Simulation summary

r2SCAN run on Si, O_i, charge 0, C2 symmetry, local vibrational mode: the 2nd highest of 2, mostly of atoms other than the defect's O finished: harmonic vibrational wavenumber = 622 cm^-1, harmonic mode frequency ω (64-site supercell, Brillouin zone sampled at one point) = 628 cm^-1
HSE06 at r2SCAN's lattice run on α-quartz SiO2 in P3221, C on Si's site next to Mg on Si's site, charge -1, C1 symmetry, local vibrational mode: the highest of 2, mainly a stretch of O-C (remark: its lab check passed, but had no case like this) finished: harmonic vibrational wavenumber = 1785 cm^-1
rev-vdW-DF2 run on β-Si3N4(0001) with 6.0 NH2/nm² and 6.0 NH/nm², band of the rock of NH2 bonded to Si (mixed with the rock of CH2 bonded to C and N; rock of CH3 bonded to C; the 3rd highest in wavenumber of 3 such; one mode per cell) at the reacting site after the step N-H* + Hf(NEtMe)4 → N-Hf(NEtMe)3* + HNEtMe, 1.5 nm² cell (remark: such values missed their lab check in r2SCAN+rVV10; the product may have lower forms) finished: ω_harm = 781 cm^-1